Simulation summary

Formula & Symmetry & Method & Theoretical minimum vertical gap between the valence and conduction bands [eV] \\
\hline
Na5IO6 & C2/m & hybrid DFT (HSE06) & 4.17 \\